Simulation summary

intermetallic Y3Ag2In3 in #189 was studied in r²SCAN, where its CIELAB lightness L* equals 76, its colour parameter a* equals 3, its yellowness (b*) equals 4 and its C*_ab equals 5.